DFT results

HSE06-D3(BJ)//r²SCAN+rVV10 with a CCSD(T) cluster correction run on α-quartz SiO2(0001) with a geminal silanol density of 9.7 nm⁻², etch step (*O)Si(OH)3 + H3PO4(g) → *OH + Si(OH)3(OPO(OH)2)(g) (H3PO4 breaking the last Si-O back bond; once the site has reacted with 1 H2O), 1.44 nm² cell (remark: r2SCAN+rVV10 missed its lab check on barriers; a barrierless path may exist; a higher saddle may lie on the way) finished: activation barrier (from the adsorbed state) = 1.62 eV, transition-state energy (relative to the separated reactants) = 0.47 eV, reverse barrier (from the adsorbed products) = 1.34 eV, overall barrier (largest rise from any state to a later one, desorption included) = 1.72 eV
RPBE//r²SCAN+rVV10 run on Si(111):H, reaction BCl3(g) + H* → BCl2* + HCl(g) (exchange with a surface group; the two bonds swap partners) at a surface Si atom, 1.15 nm² cell (remark: not checked against measurements) finished: activation barrier (from the adsorbed state) = 2.07 eV, transition-state energy (relative to the separated reactants) = 2.16 eV, reverse barrier (from the adsorbed products) = 1.17 eV, overall barrier (largest rise from any state to a later one, desorption included) = 2.16 eV